Si: the Si(001) surface with 1 B, 2 Cl and 3 Si added, structure 4dcfb8 by r2SCAN → energy from the start -3.04 eV